r2SCAN ΔSCF on r2SCAN+rVV10 geometries gives a surface Co atom (bonded to 9 Co, and to W of the adsorbate; 0.2 Å below the adsorbate-free surface's top heavy atom) beside intact adsorbed WF6 on bare Co(0001) (coverage 1.19 per nm²) (remark: its lab check passed, but had no case like this; partly dissociated, with a bond stretched by over 18%; its calibration, in a metal, may not carry over; about the mean of a spin-split line) an EB(Co 2p3/2) (EF = 0, calibrated to one experimental line) of 778.47 eV.